Ni2VGa (Fm-3m), (211) surface, no spin
functional: r2SCAN
electron work function: 4.44 eV

CaCo4O8 (No. 12)
functional: r2SCAN+U
incompressibility: 106 GPa

kesterite-type Ag2ZnGeS4
functional: G0W0 from r2SCAN (with r2SCAN's spin-orbit coupling added)
calculated difference between the direct and fundamental band gaps (G0W0+SOC): 0.00 eV

Y2Ni12As7 (No. 174)
functional: r2SCAN+rVV10
shear modulus G: 56 GPa
E-modulus: 150 GPa

Cu2MgIn2S5 (No. 8)
functional: HSE06
calculated direct band gap: 1.30 eV
calculated electronic band gap Eg with SOC included: 1.29 eV
theoretical density: 4.12 g cm⁻³
energy relative to competing phases: 19 meV/atom

CaZrN2 (R-3m)
functional: G0W0 from r2SCAN
calculated electronic energy gap Eg in the G0W0 approximation: 1.49 eV

La2GeS (I41/amd), (001) surface
functional: r2SCAN
H2 adsorption energy ΔE_ads in the molecular state from r2SCAN: -0.14 eV

alpha-cristobalite SiO2 (No. 92), H interstitial defect (H(i))
functional: derived from the study of a defect (r2SCAN, against HSE06's band edges), and from the study of self-trapping (r2SCAN, with the carrier's self-interaction removed)
ΔE for replacing h⁺ with H⁺: -1.01 eV

Fe2Zn5 (No. 127)
functional: r2SCAN
elongation of the Wulff shape: 1.02
equilibrium crystal shape (ECS) flatness: 1
area fraction of the dominant facet family in the Wulff shape: 30 %
Wulff-shape surface energy Σγ_hkl A_hkl/ΣA_hkl: 1.44 J/m^2
5 nm particle formation energy: 0.179 eV atom⁻¹
degree of sphericity of the equilibrium crystal habit: 0.95

TbCu3Te3 (No. 58)
functional: r2SCAN
formation energy per atom: -0.64 eV atom⁻¹

A15 V3Sb (2 2 1) surface (No. 223)
functional: r2SCAN
surface formation energy: 2.31 J/m^2

V2RhIr5 (P4/mmm), (110) surface
functional: r2SCAN
surface formation energy: 3.19 J/m^2

TbRhSn (No. 189)
functional: r2SCAN, harmonic
min. optical phonon freq. at Γ (DFT-r2SCAN, neg. if imag.): 81 cm⁻¹
highest q = 0 phonon frequency from the analytic part of the r2SCAN dynamical matrix: 186 cm⁻¹
lowest cell-doubling phonon frequency (r2SCAN, negative if imaginary): 47 cm⁻¹
largest-magnitude imaginary frequency in the r2SCAN phonon spectrum (shown as negative, 0 if none): 0 cm⁻¹
phonon cutoff frequency from r2SCAN: 199 cm⁻¹
avg. phonon freq. (DFT, r2SCAN): 115 cm⁻¹

BaTe3 (P-421m)
functional: r2SCAN+rVV10
incompressibility: 29 GPa

Sm2Ta2O7Cl2 (No. 12)
functional: r2SCAN
incompressibility: 143 GPa

TlLa4Te3 (1 0 0) surface (No. 139)
functional: r2SCAN
H2 adsorption energy ΔE_ads in the molecular state from r2SCAN: -0.17 eV

BaSb2O(BO3)2 (No. 176)
functional: HSE06
calculated band-gap energy: 3.81 eV

SrRu2As2 (0 0 1) surface (No. 139)
functional: r2SCAN
electron work function: 1.56 eV

MgCdZn2Te4 (No. 82)
functional: r2SCAN+rVV10
incompressibility: 46 GPa

ThNb2N4 (No. 63)
functional: r2SCAN
incompressibility: 255 GPa

PrBi2O4Cl (No. 123)
functional: r2SCAN
DOS effective mass of electrons mde: 0.30 m_e
DOS effective mass md* for holes: 2.88 m_e
r2SCAN-calculated average mh*: 1.11 m_e
minimum energy separation to the next conduction band for states near the CBM: 2.51 eV
electron effective mass in the lightest direction: 0.24 m_e
largest principal value of the conduction-band effective mass tensor: 0.50 m_e

Hf2Sn (No. 62)
functional: r2SCAN
incompressibility: 121 GPa

Cu2BeSiTe4 (No. 121)
functional: r2SCAN
theoretical density: 5.58 g cm⁻³
energy relative to competing phases: 35 meV/atom
cohesive energy (E_coh): 3.35 eV atom⁻¹

MnCoGa (P-3m1)
functional: r2SCAN
formation energy per atom: -0.23 eV atom⁻¹

La10Sn4O3 (No. 139)
functional: r2SCAN
shear modulus G: 32 GPa
E-modulus: 84 GPa

Co2NiGe2 (Pmma), (101) surface, no spin
functional: PBEsol
surface formation energy: 2.08 J/m^2

La5CS4 (No. 87)
functional: r2SCAN+rVV10
average volume per atom: 24.6 Å³/atom

MnNi5 (Cmmm), interstitial Ne
functional: r2SCAN
remark: with the framework broken
Ne binding energy (one added atom): -7.80 eV

LaNi2SbAs (P4/nmm), (102) surface, no spin
functional: r2SCAN
surface formation energy: 1.04 J/m^2

Gd7Ni8SbO16 (No. 2)
functional: r2SCAN
shear modulus G: 21 GPa
E-modulus: 60 GPa

Sc2ZrN3 (1 0 3) surface (No. 71)
functional: r2SCAN
surface formation energy: 1.47 J/m^2

Zn16Hf15VO48 (No. 1)
functional: HSE06
calculated band-gap energy: 3.19 eV